formula	symmetry	theory	calculated least direct gap [eV]
VInF3	C2/m, monoclinic	HSE06 hybrid DFT	2.01
AmFr2Br4	I4/mmm, tetragonal	HSE06 hybrid DFT	1.85